r²SCAN gives a (111) slab of CaGa4O7 in C2/c, no. 15 (top layer Ca, then Ga, from the bulk band edges) a conduction band minimum below the vacuum level of 3.7 eV.